First-principles data

Task: estimate the r2SCAN result for Ta3Se (Pm-3n).
Answer: frequency of the lowest Γ-point optical mode (negative values denote imaginary frequencies) 81.47 cm⁻¹

Q: What does PBEsol give for Fr2Ag5AuS4 (C2/m) (remark: doubtful: the cell and its end members may not have kept one structure)?
A: The alloy formation enthalpy from the P-3m1 parent compounds FrAg3S2 and FrAu3S2 is -5.125 meV per atom.

Q: What does B3PW91 give for In2Si2S3O3 (P1) (-2% uniaxial strain along [001])?
A: The theoretical direct gap Eg,dir is 3.235 eV.

Q: What does r2SCAN give for TaNb2Mn3Co3Ga3 (Imm2)?
A: The isotropic aggregate VS is 3.549 km/s and the elastic-constant Debye temperature TD is 502.0 K.